Computed values

free pair of neutral iodine and iridium atoms, lowest electronic state found, classical scattering by the repulsive part of the potential, by centre-of-mass energy by scalar-relativistic MP2 (remark: not checked against measurements) → momentum-transfer cross section at 100 eV 5.73 Å², momentum-transfer cross section at 300 eV 3.83 Å², momentum-transfer cross section at 1000 eV 2.22 Å², momentum-transfer cross section at 3000 eV 1.25 Å²
free pair of neutral magnesium and nickel atoms, lowest electronic state found, classical scattering by the repulsive part of the potential, by centre-of-mass energy by scalar-relativistic ωB97M-V (remark: not checked against measurements) → momentum-transfer cross section at 100 eV 2.77 Å², momentum-transfer cross section at 300 eV 1.64 Å², momentum-transfer cross section at 1000 eV 0.780 Å², momentum-transfer cross section at 3000 eV 0.358 Å²
an isolated pair of neutral Be and V atoms, lowest electronic state found, classical scattering by the repulsive part of the potential, by centre-of-mass energy by scalar-relativistic MP2 (remark: not checked against measurements; less sure, as one determinant describes the pair poorly) → momentum-transfer cross section at 100 eV 1.72 Å², momentum-transfer cross section at 300 eV 0.896 Å², momentum-transfer cross section at 1000 eV 0.362 Å², momentum-transfer cross section at 3000 eV 0.138 Å²
an isolated pair of neutral Zn and Ga atoms, lowest electronic state found, classical scattering by the repulsive part of the potential, by centre-of-mass energy by scalar-relativistic MP2 (remark: not checked against measurements; less sure, as one determinant describes the pair poorly) → momentum-transfer cross section at 300 eV 2.31 Å²